r2SCAN+rVV10 predicts that hexagonal LaGa2 (0001) deposited on fcc Cu (111) has a work of separation of 2.85 J m⁻², a minimum interfacial distance of 2.54 Å and a Φ(LaGa2) − Φ(Cu) of -0.704 eV.